First-principles data

Q: What does HSE06 hybrid DFT give for Y2Pd2O7 (space group Fd-3m)?
A: The theoretical direct band gap is 3.01 eV and the theoretical band gap with SOC is 2.68 eV.